Relaxed structures from a DFT study of Al(CH3)2 adsorbed on Al/Ni-terminated NiAl(110) precovered with 7.5 CH3 per nm²

They can include metastable forms and reference structures, such as a clean host or a free molecule. Learned potentials proposed many of the starting structures, and made any amorphous part.

A slab (Al33C9H27Ni32), relaxed in rev-vdW-DF2 with the first 32 atoms held:
101
Lattice="9.9787 0 0 -3.3262 9.408 0 0 0 25" pbc="T T F"
Ni 0 0 6
Al 2.495 0 6
Ni 4.989 0 6
Al 7.484 0 6
Al -0.832 2.352 6
Ni 1.663 2.352 6
Al 4.158 2.352 6
Ni 6.652 2.352 6
Ni -1.663 4.704 6
Al 0.832 4.704 6
Ni 3.326 4.704 6
Al 5.821 4.704 6
Al -2.495 7.056 6
Ni 0 7.056 6
Al 2.495 7.056 6
Ni 4.989 7.056 6
Al 0.832 1.176 8.037
Ni 3.326 1.176 8.037
Al 5.821 1.176 8.037
Ni 8.316 1.176 8.037
Ni 0 3.528 8.037
Al 2.495 3.528 8.037
Ni 4.989 3.528 8.037
Al 7.484 3.528 8.037
Al -0.832 5.88 8.037
Ni 1.663 5.88 8.037
Al 4.158 5.88 8.037
Ni 6.653 5.88 8.037
Ni -1.663 8.232 8.037
Al 0.832 8.232 8.037
Ni 3.326 8.232 8.037
Al 5.821 8.232 8.037
Al 9.136 2.343 10.012
Al 4.173 2.355 9.958
Ni 6.666 2.368 10.046
Al 0.839 4.711 10.007
Ni 3.328 4.682 10.043
Al 5.825 4.711 10.008
Ni 4.985 7.088 10.028
Ni 1.67 2.324 10.14
Ni -1.677 4.74 10.133
Al -2.489 7.073 10.076
Al 2.489 7.052 10.063
Al -0.831 9.392 10.098
Ni 1.639 9.359 10.075
Al 4.161 9.398 10.053
Ni 0.029 0.054 10.176
Ni -0.017 7.002 10.182
Ni -0.023 3.546 11.819
Ni 3.412 1.364 11.905
Ni 4.995 3.52 11.896
Al 5.828 1.14 11.992
Ni 8.319 1.18 11.978
Ni 1.641 5.857 11.974
Al 4.183 5.896 12.001
Ni 6.57 5.859 12.01
Ni -1.687 8.194 12.044
Al 2.466 3.614 12.11
Ni 3.306 8.227 12.104
Al 5.818 8.206 12.106
Al 7.456 3.506 12.163
Al 0.818 8.213 12.168
Al 0.874 1.211 12.356
Al -0.929 5.796 12.47
C 4.653 2.033 13.591
H 8.306 1.225 13.848
C 7.912 2.282 13.822
H 4.861 3.074 13.922
C 2.3 4.756 13.867
H 1.859 5.783 13.933
C -0.285 8.447 13.89
H 3.64 1.808 13.967
H -1.405 8.395 13.964
C 3.12 8.288 14.123
H 5.326 1.394 14.198
H 3.299 4.836 14.326
C 0.979 1.571 14.366
H 7.002 2.249 14.43
H 8.673 2.829 14.383
Al 6.376 6.013 14.374
H -0.031 9.4 14.363
H 1.672 4.14 14.525
C -0.934 5.526 14.526
H 0.074 7.639 14.538
H 2.099 8.429 14.505
H 3.738 9.092 14.544
H 0.56 2.556 14.615
H 3.482 7.343 14.555
H 1.996 1.552 14.781
H -1.364 4.566 14.838
H 5.893 8.618 14.801
H 0.393 0.825 14.921
H 0.08 5.551 14.955
H -1.463 6.324 15.086
C 6.22 7.738 15.374
H 6.195 3.596 15.597
C 5.957 4.653 15.761
H -2.809 8.01 15.865
H 4.881 4.716 16.009
H 5.477 7.584 16.175
H 6.497 4.974 16.669

A slab (Al33C9H27Ni32), relaxed in rev-vdW-DF2 with the first 32 atoms held:
101
Lattice="9.9787 0 0 -3.3262 9.408 0 0 0 25" pbc="T T F"
Ni 0 0 6
Al 2.495 0 6
Ni 4.989 0 6
Al 7.484 0 6
Al -0.832 2.352 6
Ni 1.663 2.352 6
Al 4.158 2.352 6
Ni 6.652 2.352 6
Ni -1.663 4.704 6
Al 0.832 4.704 6
Ni 3.326 4.704 6
Al 5.821 4.704 6
Al -2.495 7.056 6
Ni 0 7.056 6
Al 2.495 7.056 6
Ni 4.989 7.056 6
Al 0.832 1.176 8.037
Ni 3.326 1.176 8.037
Al 5.821 1.176 8.037
Ni 8.316 1.176 8.037
Ni 0 3.528 8.037
Al 2.495 3.528 8.037
Ni 4.989 3.528 8.037
Al 7.484 3.528 8.037
Al -0.832 5.88 8.037
Ni 1.663 5.88 8.037
Al 4.158 5.88 8.037
Ni 6.653 5.88 8.037
Ni -1.663 8.232 8.037
Al 0.832 8.232 8.037
Ni 3.326 8.232 8.037
Al 5.821 8.232 8.037
Al 2.515 0.012 10.037
Al 9.115 2.325 9.953
Ni 1.625 2.387 9.983
Ni -1.654 4.682 10.006
Al 0.828 4.713 10.006
Al 2.508 7.071 10.015
Ni 6.585 2.309 10.122
Al 4.147 2.386 10.055
Al 5.824 4.725 10.055
Ni 3.337 4.753 10.088
Al -2.464 7.059 10.052
Ni 0.044 7.081 10.085
Ni 6.612 9.329 10.116
Al 4.142 9.392 10.12
Ni 4.961 0.039 10.233
Ni 5.04 7.036 10.246
Al 0.898 1.161 11.935
Ni 8.445 1.249 11.945
Ni -0.039 3.471 11.869
Ni 3.294 1.313 11.987
Al 2.42 3.536 12.044
Al 7.479 3.516 12.001
Ni 5.019 3.576 11.988
Ni 1.652 5.861 11.975
Ni 6.822 5.888 12.01
Ni 3.26 8.122 11.973
Ni -1.608 8.264 11.968
Al -0.792 5.823 12.059
Al 4.117 5.834 12.262
Al 0.816 8.174 12.257
Al 5.841 1.146 12.377
Al 5.806 8.242 12.402
C 8.7 2.667 13.584
C 2.519 2.063 13.817
H 8.745 1.61 13.926
H -0.316 3.125 13.895
H 5.214 3.785 13.896
C 7.747 5.732 13.874
H -1.479 8.522 13.888
C 4.596 4.722 13.966
C -0.379 8.301 13.958
H 1.669 1.486 14.234
H 2.28 3.093 14.163
H 7.934 3.13 14.232
H -1.185 5.498 14.18
Al 1.794 6.022 14.332
C 5.883 1.209 14.418
H 3.419 1.787 14.383
H 7.178 4.924 14.354
H 7.502 6.665 14.387
C 5.819 8.471 14.431
H 5.227 5.411 14.545
H 0.017 9.155 14.52
H 3.743 4.437 14.603
H -0.324 7.416 14.612
H 5.164 0.493 14.84
H 6.865 0.938 14.827
H 5.63 2.202 14.82
H 6.776 8.883 14.794
H 5.027 9.15 14.772
H 5.651 7.515 14.95
H 3.257 8.124 15.02
H 0.421 3.885 15.407
C 2.712 7.315 15.511
C 0.955 4.803 15.679
H 3.426 6.763 16.149
H 1.97 7.767 16.193
H 0.256 5.423 16.271
H 1.762 4.52 16.379

A slab (Al33C9H27Ni32), relaxed in rev-vdW-DF2 with the first 32 atoms held:
101
Lattice="9.9787 0 0 -3.3262 9.408 0 0 0 25" pbc="T T F"
Ni 0 0 6
Al 2.495 0 6
Ni 4.989 0 6
Al 7.484 0 6
Al -0.832 2.352 6
Ni 1.663 2.352 6
Al 4.158 2.352 6
Ni 6.652 2.352 6
Ni -1.663 4.704 6
Al 0.832 4.704 6
Ni 3.326 4.704 6
Al 5.821 4.704 6
Al -2.495 7.056 6
Ni 0 7.056 6
Al 2.495 7.056 6
Ni 4.989 7.056 6
Al 0.832 1.176 8.037
Ni 3.326 1.176 8.037
Al 5.821 1.176 8.037
Ni 8.316 1.176 8.037
Ni 0 3.528 8.037
Al 2.495 3.528 8.037
Ni 4.989 3.528 8.037
Al 7.484 3.528 8.037
Al -0.832 5.88 8.037
Ni 1.663 5.88 8.037
Al 4.158 5.88 8.037
Ni 6.653 5.88 8.037
Ni -1.663 8.232 8.037
Al 0.832 8.232 8.037
Ni 3.326 8.232 8.037
Al 5.821 8.232 8.037
Al 4.162 2.318 9.956
Al 9.14 2.349 9.991
Ni 6.651 2.372 10.005
Al 0.852 4.726 10.013
Ni 3.361 4.671 9.991
Al 5.834 4.715 10.009
Al -2.489 7.066 10.012
Al 7.496 0.005 10.057
Ni 1.643 2.286 10.105
Ni -1.64 4.753 10.085
Al 2.505 7.046 10.079
Ni 5.026 7.088 10.055
Ni 1.643 9.318 10.142
Ni 9.95 0.032 10.229
Al -0.836 9.38 10.157
Ni 0.008 7.024 10.263
Ni -0.011 3.536 11.827
Ni 4.967 3.509 11.873
Al 5.838 1.185 11.98
Ni 3.401 1.361 11.956
Ni 8.313 1.355 11.985
Al 2.446 3.608 11.993
Ni 1.681 5.846 12.004
Al 4.162 5.835 12.01
Ni 6.634 5.894 11.978
Ni -1.795 8.09 11.988
Ni 3.351 8.272 12.011
Al 7.437 3.572 12.06
Al 5.755 8.188 12.265
Al 0.885 1.155 12.382
Al -0.868 5.809 12.443
Al 0.779 8.246 12.374
C 4.696 2.127 13.578
C 8.008 2.33 13.824
C 2.615 5.13 13.79
H 4.77 3.196 13.878
C 4.41 8.232 13.929
H 3.737 1.755 13.992
H 3.337 8.532 13.997
H 5.476 1.619 14.18
H 7.291 3.107 14.172
H 2.554 4.103 14.211
H 3.597 5.478 14.171
H 7.632 1.415 14.309
H 8.959 2.593 14.291
H 1.855 5.709 14.331
C 1.127 1.461 14.388
H -0.037 4.498 14.351
Al 7.098 6.08 14.387
C 0.853 8.375 14.407
H 4.509 7.297 14.498
H 4.949 9.013 14.487
H 1.167 2.537 14.629
C -0.715 5.342 14.558
H 2.046 1 14.777
H 1.426 7.54 14.836
H -0.159 8.345 14.833
H 1.329 9.296 14.767
H 0.287 1.036 14.957
H -0.142 6.133 15.056
H -2.13 8.529 15.15
H -1.382 4.902 15.328
H 5.886 3.812 15.408
C 6.053 4.877 15.615
C -2.608 7.645 15.578
H 5.059 5.327 15.788
H 6.408 7.964 16.011
H -1.983 7.303 16.422
H 6.574 4.935 16.589

A slab (Al33C9H27Ni32), relaxed in rev-vdW-DF2 with the first 32 atoms held:
101
Lattice="9.9787 0 0 -3.3262 9.408 0 0 0 25" pbc="T T F"
Ni 0 0 6
Al 2.495 0 6
Ni 4.989 0 6
Al 7.484 0 6
Al -0.832 2.352 6
Ni 1.663 2.352 6
Al 4.158 2.352 6
Ni 6.652 2.352 6
Ni -1.663 4.704 6
Al 0.832 4.704 6
Ni 3.326 4.704 6
Al 5.821 4.704 6
Al -2.495 7.056 6
Ni 0 7.056 6
Al 2.495 7.056 6
Ni 4.989 7.056 6
Al 0.832 1.176 8.037
Ni 3.326 1.176 8.037
Al 5.821 1.176 8.037
Ni 8.316 1.176 8.037
Ni 0 3.528 8.037
Al 2.495 3.528 8.037
Ni 4.989 3.528 8.037
Al 7.484 3.528 8.037
Al -0.832 5.88 8.037
Ni 1.663 5.88 8.037
Al 4.158 5.88 8.037
Ni 6.653 5.88 8.037
Ni -1.663 8.232 8.037
Al 0.832 8.232 8.037
Ni 3.326 8.232 8.037
Al 5.821 8.232 8.037
Al 9.144 2.355 9.971
Al 5.827 4.7 9.967
Al 2.498 7.053 9.961
Al -0.83 9.407 9.959
Ni 5.014 0.023 10.083
Al 7.482 0.005 10.099
Ni 6.649 2.348 10.121
Ni 1.679 2.384 10.076
Al 4.171 2.353 10.105
Ni -1.661 4.709 10.121
Al 0.827 4.705 10.098
Ni 3.31 4.658 10.086
Ni -0.015 7.025 10.083
Al 7.487 7.044 10.105
Ni 5.027 7.087 10.086
Ni 6.627 9.383 10.076
Ni 8.404 1.234 11.938
Ni -0.023 3.43 11.937
Ni 5.04 3.638 11.946
Ni 6.566 5.795 11.947
Ni 1.671 5.993 11.934
Ni 3.22 8.184 11.932
Al 0.878 1.145 11.991
Ni 3.263 1.089 11.951
Al 4.115 5.91 11.952
Ni -1.603 8.321 11.95
Al 0.787 8.263 12.026
Al 7.483 3.528 12.126
Al 5.787 1.178 12.347
Al 2.505 3.508 12.332
Al -0.846 5.912 12.349
Al 5.843 8.229 12.33
C 8.837 2.576 13.591
C 2.965 6.725 13.565
C 6.089 4.505 13.673
H 8.831 1.498 13.877
H -0.129 2.949 13.874
H 2 6.314 13.934
H 3.031 7.771 13.935
H 5.086 4.132 13.975
H 6.126 5.574 13.976
H 3.736 6.18 14.145
Al -0.821 9.407 14.202
H 8.173 3.045 14.328
C 5.917 1.242 14.38
C 2.571 3.619 14.37
H 6.777 4.007 14.368
C -0.877 5.776 14.382
C 5.747 8.136 14.368
H 5.167 7.284 14.745
H 6.033 0.234 14.798
H 4.999 1.675 14.805
H 6.757 1.837 14.757
H 3.076 2.729 14.768
H 1.567 3.66 14.822
H 3.124 4.488 14.75
H -1.197 4.797 14.758
H 0.117 5.968 14.807
H -1.569 6.522 14.799
H 6.76 8.026 14.774
H 5.306 9.043 14.813
H 1.274 7.916 15.169
H 0.428 1.445 15.268
C 0.422 8.523 15.491
C 1.3 0.847 15.553
H -0.217 7.892 16.131
H 0.811 9.334 16.129
H 0.943 0.027 16.197
H 1.948 1.48 16.181

A slab (Al33C9H27Ni32), relaxed in rev-vdW-DF2 with the first 32 atoms held:
101
Lattice="9.9787 0 0 -3.3262 9.408 0 0 0 25" pbc="T T F"
Ni 0 0 6
Al 2.495 0 6
Ni 4.989 0 6
Al 7.484 0 6
Al -0.832 2.352 6
Ni 1.663 2.352 6
Al 4.158 2.352 6
Ni 6.652 2.352 6
Ni -1.663 4.704 6
Al 0.832 4.704 6
Ni 3.326 4.704 6
Al 5.821 4.704 6
Al -2.495 7.056 6
Ni 0 7.056 6
Al 2.495 7.056 6
Ni 4.989 7.056 6
Al 0.832 1.176 8.037
Ni 3.326 1.176 8.037
Al 5.821 1.176 8.037
Ni 8.316 1.176 8.037
Ni 0 3.528 8.037
Al 2.495 3.528 8.037
Ni 4.989 3.528 8.037
Al 7.484 3.528 8.037
Al -0.832 5.88 8.037
Ni 1.663 5.88 8.037
Al 4.158 5.88 8.037
Ni 6.653 5.88 8.037
Ni -1.663 8.232 8.037
Al 0.832 8.232 8.037
Ni 3.326 8.232 8.037
Al 5.821 8.232 8.037
Al 4.167 2.353 9.991
Al 0.812 4.698 9.988
Al 5.815 4.718 9.978
Al 2.506 7.074 9.998
Ni 4.984 7.063 10.035
Al 2.489 0.016 10.113
Ni 6.662 2.35 10.062
Al -0.809 2.363 10.079
Ni 3.295 4.672 10.077
Ni 8.272 4.694 10.075
Ni -0.026 7.045 10.08
Al 7.469 7.075 10.053
Ni 1.658 9.371 10.078
Al 4.169 9.399 10.07
Ni 0.038 0.066 10.204
Ni 1.687 2.377 10.273
Ni 5.048 3.594 11.845
Ni 1.675 5.919 11.812
Ni 3.44 1.318 11.945
Ni 0.073 3.636 11.946
Ni 8.336 1.153 12.009
Ni 6.586 5.824 12.017
Al 4.167 5.892 12.035
Ni -1.722 8.152 12.043
Al 5.84 1.123 12.054
Al -0.922 5.835 12.116
Ni 3.267 8.155 12.083
Al 5.796 8.191 12.097
Al 7.47 3.47 12.176
Al 0.768 8.201 12.152
Al 0.89 1.206 12.407
Al 2.563 3.628 12.358
C 4.684 1.56 13.742
C 7.848 2.196 13.844
C -0.137 4.87 13.795
H 8.432 1.233 13.889
H 3.582 1.494 13.89
H 0.205 3.811 13.877
C -0.39 8.153 13.893
H -1.505 8.277 13.95
C 3.079 8.035 14.095
H 4.959 2.535 14.157
H 0.682 5.45 14.235
C 2.888 4.169 14.317
H 5.116 0.774 14.384
C 0.967 1.309 14.446
H 6.925 1.993 14.392
Al 6.316 5.884 14.358
H 8.457 2.867 14.462
H -1.009 4.938 14.467
H 2.614 5.219 14.505
H -0.175 7.238 14.46
H 3.613 7.168 14.509
H 2.049 7.958 14.469
H 3.54 8.931 14.536
H -0.023 9.005 14.478
H 3.945 4.072 14.605
H 0.504 2.222 14.844
H 0.422 0.464 14.886
H 1.987 1.271 14.851
H 5.73 8.46 14.888
H 2.301 3.55 15.014
C 6.079 7.559 15.409
H 6.262 3.464 15.572
C 6.475 4.515 15.794
H 7.049 7.799 15.881
H 7.482 4.553 16.248
H 5.369 7.36 16.23
H 5.773 4.84 16.58

A slab (Al32C7H21Ni32), relaxed in rev-vdW-DF2 with the first 32 atoms held:
92
Lattice="9.9787 0 0 -3.3262 9.408 0 0 0 25" pbc="T T F"
Ni 0 0 6
Al 2.495 0 6
Ni 4.989 0 6
Al 7.484 0 6
Al -0.832 2.352 6
Ni 1.663 2.352 6
Al 4.158 2.352 6
Ni 6.652 2.352 6
Ni -1.663 4.704 6
Al 0.832 4.704 6
Ni 3.326 4.704 6
Al 5.821 4.704 6
Al -2.495 7.056 6
Ni 0 7.056 6
Al 2.495 7.056 6
Ni 4.989 7.056 6
Al 0.832 1.176 8.037
Ni 3.326 1.176 8.037
Al 5.821 1.176 8.037
Ni 8.316 1.176 8.037
Ni 0 3.528 8.037
Al 2.495 3.528 8.037
Ni 4.989 3.528 8.037
Al 7.484 3.528 8.037
Al -0.832 5.88 8.037
Ni 1.663 5.88 8.037
Al 4.158 5.88 8.037
Ni 6.653 5.88 8.037
Ni -1.663 8.232 8.037
Al 0.832 8.232 8.037
Ni 3.326 8.232 8.037
Al 5.821 8.232 8.037
Al 2.513 0.011 10.042
Al 9.12 2.336 9.964
Ni 1.617 2.368 9.98
Al 0.821 4.706 9.991
Ni 3.353 4.731 10.038
Ni 8.31 4.686 10.002
Ni 0.015 7.085 10.045
Al 2.503 7.061 10.003
Ni 6.594 2.314 10.137
Al 4.152 2.377 10.058
Al 5.821 4.72 10.065
Al -2.474 7.065 10.057
Al 4.155 9.402 10.139
Ni 6.625 9.353 10.144
Ni 4.97 0.035 10.201
Ni 5.046 7.04 10.217
Ni -0.028 3.514 11.886
Ni 1.641 5.837 11.89
Ni 3.245 8.083 11.945
Al 0.928 1.174 11.996
Ni 3.306 1.281 11.977
Ni 8.485 1.295 11.97
Al 2.427 3.53 12.001
Al 7.476 3.527 12.021
Ni 5.006 3.564 12.019
Al -0.804 5.831 12.047
Ni 6.808 5.885 12.021
Ni -1.6 8.254 11.977
Al 4.106 5.828 12.24
Al 0.833 8.154 12.225
Al 5.846 1.135 12.357
Al 5.796 8.242 12.386
C 8.732 2.7 13.63
C 2.324 1.931 13.786
C 4.489 4.647 13.94
C 7.68 5.747 13.901
H 8.763 1.646 13.985
H -0.302 3.176 13.969
H 5.003 3.651 14
C -0.3 8.198 13.965
H -1.388 8.434 14.036
H 1.41 1.447 14.198
H 2.249 2.963 14.184
H 7.936 3.172 14.234
H -1.256 5.506 14.205
H 3.169 1.468 14.31
C 5.87 1.007 14.398
H 7.089 4.951 14.378
H 7.442 6.689 14.403
C 5.614 8.417 14.41
H 3.532 4.544 14.472
H 5.129 5.322 14.523
H -0.131 7.259 14.509
H 0.197 9.003 14.522
H 4.76 9.048 14.688
H 2.492 9.362 14.719
H 6.776 1.437 14.846
H 5.014 1.536 14.844
H 5.453 7.435 14.883
H 6.52 8.857 14.863
